First-principles data

According to r2SCAN+rVV10, tetrakis(dimethylamido)hafnium adsorbed on a full inhibitor layer of benzenethiol (bound by PhSH → C6H5S* + ½ H2; 1.9 per nm²), less one molecule per cell, on Ru (0001), bare (1.57 nm² supercell) (remark: not checked against measurements; the inhibitors move aside, over an unknown barrier) has a molecular adsorption energy (negative if bound) of -2.86 eV.